First-principles data

YPt7Sb2P2 (I4/mmm) by DFT (r2SCAN) → electron occupation of the 4d subshell per yttrium atom 2.2, DOS-weighted average of E − E$_{F}$ over occupied Y 4d states -3.77 eV, electron occupation of the 5d subshell per platinum atom 8.9, DOS-weighted average of E − E$_{F}$ over occupied Pt 5d states -3.76 eV, electron occupation of the 5s subshell per antimony atom 1.8, DOS-weighted average of E − E$_{F}$ over occupied Sb 5s states -9.30 eV